Calculated properties

Formula	System	Theory	Remark	Result
reaction RuCl4* + B* → RuCl3* + BCl* on the Ru(0001) surface	-	optB88-vdW//rev-vdW-DF2	this method puts whole depositions too far uphill	reaction energy E_rxn, non-interacting separate adsorbates 0.24 eV
a-SiO2 with a surface OH coverage of 4.1 per nm²	reaction O-H* + SiH3(NSi2H6) → O-SiH3* + disilazane, in-plane cell area 1.45 nm²	rev-vdW-DF2//r2SCAN+rVV10	not checked against measurements; one patch of a glass that a learned potential made; the slab has a lower form	reaction energy from the separated reactants to the adsorbed products -0.95 eV; reaction energy between isolated reactants and isolated products -0.44 eV; energy of desorption of the volatile product 0.50 eV
dissociation of adsorbed RhCl(CO) into adsorbed Rh(CO) and Cl on Rh(111)	-	optB88-vdW//rev-vdW-DF2	this method puts whole depositions too far uphill	reaction energy E_rxn, non-interacting separate adsorbates 0.35 eV
the reaction MoI3* → MoI2* + I* on Mo/Si-terminated tetragonal MoSi2(110)	-	r2SCAN+rVV10//rev-vdW-DF2	this method puts whole depositions too far uphill	reaction energy E_rxn, non-interacting separate adsorbates 0.29 eV
clean Mo(110) surface	reaction Mo(cht)(CO)3 → Mo(cht)(CO)2* + CO* (Mo(cht)(CO)3 = tricarbonyl(cycloheptatriene)molybdenum) at a full inhibitor layer of pyridine (bound by pyridine → C5H4N* + ½ H2; 4.6 per nm²), less one molecule per cell,, in-plane cell area 1.54 nm²	r2SCAN+rVV10	not checked against measurements; a spectator ligand has slipped on or left its metal; the inhibitors move aside, over an unknown barrier	reaction energy from the separated reactants to the adsorbed products -1.86 eV
Al(CH3)2Cl* + IrF6* -> Al(CH3)2ClF* + IrF5* on Al/Ir-terminated IrAl (110)	-	rev-vdW-DF2	this method puts whole depositions too far uphill; the surface itself rearranges	reaction energy E_rxn, non-interacting separate adsorbates -2.45 eV
clean W(110) surface	reaction ZrCl4 → ZrCl3* + Cl*, in-plane cell area 1.13 nm²	r2SCAN+rVV10	not checked against measurements	reaction energy from the separated reactants to the adsorbed products -3.42 eV
AlN(0001) fully covered by NH2 and NH3 in a 3:1 ratio, one per top Al site	reaction MoO2Br2 → MoO2Br2* (in which the surface's N-H bond parts), in-plane cell area 1.00 nm²	rev-vdW-DF2//r2SCAN+rVV10	not checked against measurements; the polar slab has an unscreened field	energy of the adsorbed products relative to the separated reactants, with surface annealing -0.54 eV
2×1-reconstructed clean Si(001)	reaction Si2H6(g) → Si2H5* + H* (dissociative adsorption; Si2H5 goes to the Ga atom and H to the Si atom) at the two atoms of one dimer (bare Si and bare Ga), in-plane supercell area 2.36 nm²	HSE06-D3(BJ)//r2SCAN+rVV10	not checked against measurements; its electronic state is in doubt; one fragment hasn't reached its own site; other bonds change too	E_rxn (product vs. separated reactants) -0.86 eV
a-HfO2 with a surface OH coverage of 6.7 per nm²	reaction O-H* + MoCl5 → O-MoCl4* + HCl, in-plane cell area 1.19 nm²	HSE06-D3(BJ)//r2SCAN+rVV10	not checked against measurements; one patch of a glass that a learned potential made	reaction energy between isolated reactants and isolated products, surface annealed -2.39 eV
cyclo[CCCH2CH2CCCH2CH]* → cyclo[CCCH2CHCCCHCH2]* + H* on Ir(211)	-	RPBE//rev-vdW-DF2	not checked against measurements	reaction energy E_rxn, non-interacting separate adsorbates -0.09 eV
reaction Me-amd* + HI* → HMe-amd* + I* on Cu(111)	HMe-amd: N,N'-dimethylacetamidine, Me-amd: N,N'-dimethylacetamidinate	rev-vdW-DF2	not checked against measurements	reaction energy E_rxn, non-interacting separate adsorbates -1.62 eV